Simulation summary

| Formula | Symmetry | Functional | Calculated least direct gap [eV] | Calculated band gap with spin-orbit coupling [eV] | Calculated least direct gap with spin-orbit coupling [eV] |
|---|---|---|---|---|---|
| Br4 Rb2 Sn1 | Cmmm | HSE06 hybrid DFT | 3.71 | 3.30 | 3.64 |